Simulation summary

With rev-vdW-DF2, we obtain for RuCp2 adsorbed on Al-terminated RuAl(100) precovered with 3.1 CH3CH(CH2)CH3 per nm² (surface cell area 1.61 nm²) a longest Ru-C bond length within the adsorbate of 2.19 Å and a longest C-C bond length within the adsorbate of 1.44 Å.